Simulation summary

According to HSE, an O vacancy with added F near the interface of SiO2 on the (11-20) face of 4H-SiC (d_int = 0.6 Å (in a-SiO2, from interface #1)) (remark: one site in one model; shallow levels aren't counted) has a stable charge state at the VBM of 4H-SiC of 1 e and a q(E_F = E_C), 4H-SiC of -1 e.